Cl bound to the Sc vacancy in ScAl (#221) (Cl next to 1 Al and 4 Sc, one Al atom moved from its own site to a site of Sc) was studied in r2SCAN (remark: not checked against measurements), where its binding energy of interstitial chlorine to the vacancy excluding ZPE (positive for attraction) equals 1.10 eV and its vacancy trapping energy of interstitial chlorine with zero-point correction (positive when trapping is favorable) equals 1.11 eV.
polar orthorhombic (Pca21) ZrO₂ with Ge on 6.25% of the cation sites (stress-free, one quasi-random Zr30Ge2O64 cell) was studied in r2SCAN+rVV10 (remark: not checked against measurements), where its BH equals 193 GPa and its Hill-averaged shear modulus equals 93 GPa.
polar Pca2₁ Hf₀.₅Zr₀.₅O₂ with cation-site fractions of 3.12% Sc and 3.12% Ta (stress-free, one quasi-random Hf15Zr15ScTaO64 cell, single domain, axis 1 the long one and 3 along the polarization as counted from fluorite) was studied in HSE06 (remark: not checked against measurements), where its elastic tensor component C11 equals 359 GPa, its elastic tensor component C22 equals 412 GPa, its elastic tensor component C33 equals 403 GPa, its elastic tensor component C23 equals 131 GPa, its elastic tensor component C13 equals 100 GPa and its elastic tensor component C12 equals 137 GPa.
Within rev-vdW-DF2, the reaction CH* → C* + H* on Al-terminated θ-CuAl2(001) (remark: this method missed its lab check) is found to have a transition-state energy relative to the adsorbed reactant of 2.21 eV.
Within r2SCAN+rVV10, a shorted capacitor of wurtzite ZnO (0001) between Pd(111) electrodes (8 cation planes thick, fcc Pd strained to fit the film, abrupt single-domain model, at the interface that the polarization points away from) (remark: not checked against measurements) is found to have a height of the first electrode layer above the film's outermost cations of 2.66 Å, a corrugation of the electrode plane nearest the film of 0.17 Å, an areal charge density σ of the nearer electrode half from Bader analysis of 2.26 e/nm², a mean Bader charge on the outermost oxygen atoms of the film of -1.16 e and a max. height of film O above the film's terminating cation layer of 0.59 Å.
The removal of one surface atom as GaF3(g) on rearranged configuration of a-InGaZnO₄ with surface OH after HF adsorption at 3.4 molecules/nm² (1.16 nm² cell) was studied in rev-vdW-DF2//r2SCAN+rVV10 (remark: not checked against measurements; a rebuilt layer, which a real surface needn't reach; an upper bound; one patch of a glass that a learned potential made), where its energy cost of removal at the easiest site found, with any ligands abstracted from the surface equals 4.06 eV.
an extra Ru atom in amorphous Si4O5N2 (charge -1, Fermi level at mid-gap, mean over cells' lowest sites) was studied in PBEsol on r2SCAN geometries (remark: not checked against measurements; a learned potential made the glass), where its heat of solution relative to bulk Ru equals 3.88 eV and its incorporation energy relative to an isolated Ru atom equals -3.88 eV.
Within HSE06 on r2SCAN geometries, a Ga atom (bonded to 4 O; 2.77 Å from the defect) at an O vacancy holding one H (charge -1; as H on metal; the missing O was bonded to 1 In and 2 Ga; nearest metals Ga at 1.5 Å, In at 1.6 Å, Ga at 2.3 Å, Ga at 3.3 Å and Zn at 3.6 Å) in amorphous mixed oxide of indium, gallium and zinc in the atomic proportions 1:4:1 (remark: such values missed their lab check; a learned potential made the glass; metals trap two of the electrons, and in HSE06 such forms are almost never as stable as charge +1) is found to have a NQCC C_Q for Ga-71 of 16.8 MHz.
Within optB88-vdW on rev-vdW-DF2 geometries, an ordered monolayer of the sulfonic acid C6H6O3S (R-SO3H → RSO3* + ½ H2, R = phenyl) on clean copper (111) surface (5.21 molecules per nm², 2 per cell) (remark: not checked against measurements) is found to have an energy change per molecule on reaction of the gas with the uncoated surface (negative if energy is released) of -0.99 eV.
Within PBEsol + a Boltzmann size-effect model, C54-TiSi₂ (averaged over orientations, single crystal with fully diffuse surfaces, with a the shortest axis and c the longest) (remark: not checked against measurements; its bulk resistivity comes from a calculation that missed its lab check) is found to have a resistivity of a 5 nm wide square wire at 295 K of 35.4 micro-ohm cm, a resistivity of a 10 nm wide square wire at 295 K of 22.9 micro-ohm cm, a resistivity of a 20 nm wide square wire at 295 K of 16.6 micro-ohm cm and a resistivity of a 50 nm wide square wire at 295 K of 12.9 micro-ohm cm.
Within r2SCAN, interstitial F at the coincidence interface of C54 TiSi2(001) with Ru(0001) (one solute atom per 0.79 nm², matched at 1:3 surface cells, rotated by 29.9°, Ru strained by 2% and 1.4%, with a the shortest axis and c the longest) (remark: this method missed its lab check; an idealized interface, with no sites tried inside the Ru; the conductor would break within itself first) is found to have a Rice-Wang strengthening energy per solute atom (positive = strengthening, negative = embrittling), solute remaining on the TiSi₂ surface of -4.14 eV and a ΔW_sep/A, solute on the TiSi₂ fracture surface of -0.84 J m⁻².
Within RPBE//rev-vdW-DF2, chain-C6 adsorbed on Si-terminated IrSi(011) (axes b < a < c) (chain-C6: a chain of bare carbon atoms) (remark: the same calculation in rev-vdW-DF2 missed its lab check) is found to have a formation energy ΔEf with respect to gaseous CH₄ and H₂ of 13.31 eV.
Within rev-vdW-DF2//r2SCAN+rVV10, benzaldehyde adsorbed on amorphous Si3N4 with 4.3 NH2 and 4.3 NH per nm² (coverage 0.86 per nm², intact) (remark: not checked against measurements; one small patch, and a learned potential made the glass; the surface is metastable, as it has a lower form; at best metastable, as a reacted form is lower in r2SCAN+rVV10) is found to have a binding energy to the surface (negative if bound) of -0.71 eV.
Within LDA on r2SCAN geometries, the coherent (112) twin boundary in W (#229) (under 2% compressive biaxial strain in the plane) (remark: not checked against measurements) is found to have a fault energy per unit area of 651 mJ/m².
Within HSE06 on r2SCAN+rVV10 geometries, zinc blende GaN with Ca on 16.7% of the cation sites and Hf on 16.7% of the cation sites (stress-free, one quasi-random Ga32Ca8Hf8N48 cell) (remark: not checked against measurements) is found to have a ΔE relative to wurtzite of 51.6 meV per formula unit.
Within r2SCAN+rVV10, a substrate-free ZrO₂ film 6 cation layers thick, cut parallel to the (100) plane of the antipolar Pbca crystal (indexed on a 10.1 × 5.3 × 5.1 Å cell, with 1 × (O replaced by 2 F) on each face per 27 Å² cell) (remark: the same calculation in HSE06 missed its lab check; the k-mesh can miss a band edge) is found to have an IP (bulk VBM, average of both sides) of 9.00 eV.
Within r2SCAN+rVV10, a surface O atom (bonded to H and 2 Hf; donating an H bond to O; 0.9 Å below the surface's top heavy atom; one of 4 alike) of amine-functionalized monoclinic HfO₂(001) bearing 3.8 bridging NH₂ and 3.8 bridging OH groups per square nanometer (remark: the surface is metastable, as it has a lower form) is found to have an oxygen–hydrogen bond length of 0.99 Å, a minimum O–Hf bond length of 2.14 Å, a longest O–Hf bond length of 2.17 Å and a length of the hydrogen bond donated to oxygen, measured between H and the acceptor of 1.71 Å.
Within r2SCAN on HSE06 geometries, Fe on Si's site in Si2N2O (Cmc21) (charge +1, spin 3/2, about C1 symmetry, nucleus: N with 2 Si at 1.74 to 1.76 Å and 1 Fe at 1.80 Å, 1.8 Å from the atom with the most spin) (remark: the ground state is unsure; the sign means little, as η is near 1) is found to have a CQ(¹⁴N) of 2.63 MHz.
Within B2GP-PLYP-D3(BJ)//ωB97X-D3(BJ), the gas-phase dissociative ionization e⁻ + SnMe3(OSiMe3) → SnMe3⁺ + OSiMe3 + 2 e⁻ (remark: not checked against measurements) is found to have a thermochemical threshold Eth(0 K) of 10.74 eV.
Within r2SCAN-D4//ωB97X-D3(BJ), the gas-phase proton-transfer reaction Al(CH₃)₂Cl + HCOOH → Al(HCOO)(CH₃)₂ + HCl is found to have a H(products) − H(reactants) at 298 K of -40.6 kJ/mol.
Within HISS, fluorine incorporated in place of oxygen in an amorphous oxide of In, Ga and Zn in the atomic ratio 1:2:1 (at an O site originally bonded to Ga at 1.84 Å, Ga at 1.93 Å, In at 2.10 Å, Zn at 2.30 Å, Fermi level at the conduction band minimum, against ½F2 and ½O2) (remark: a learned potential made the glass; not checked against measurements; one site in one model) is found to have a defect formation energy E^f[X^q] for q = +1 of -0.05 eV and a defect formation energy E^f[X^q] for q = -1 of -0.16 eV.
Within one-shot HSE06 on r2SCAN+rVV10 orbitals and geometries, a substrate-free ultrathin film of anatase-type TiO₂ (parent space group I41/amd, (001) orientation, 6 cation layers) (2×2 cell, with 3 NH3 taken up on each face per 57 Å² cell) (remark: not checked against measurements) is found to have a surface energy γ (mean of both faces, relative to the crystal and free NH3 at 0 K) of 0.47 J m⁻² and an adsorption energy per NH₃ relative to the bare film (negative if favorable) of -0.734 eV.
Within RPBE, an epitaxial Ru film lattice-matched in plane to bare cubic TaN(100) (remark: the same calculation in r2SCAN+rVV10 missed its lab check on wetting; depends on the slab's thickness, as the crystal is unstable; includes a change of the substrate itself; a form with a torn or sheared substrate is lower; a soft, vacancy-free slab, unlike the real crystal; the slab's layers can slide, which moves energies by 0.2 eV) is found to have an energy cost per atom of growing monolayer 2 from strain-free bulk metal of 0.58 eV.
Within LDA, a parallel bilayer of MoSe2 sliding from AbA BcB to AbA CaC stacking (at -2% biaxial strain, sites lettered from the bottom, anions in capitals) (remark: not checked against measurements) is found to have a monolayer 2D elastic constant C11 of 145.1 N/m and a monolayer 2D elastic constant C12 of 28.9 N/m.